* In3Ga2Sn2 in C2/m: MS0 (remark: doubtful) average DOS within approximately ±0.2 eV of the Fermi level 0.413 states/eV per atom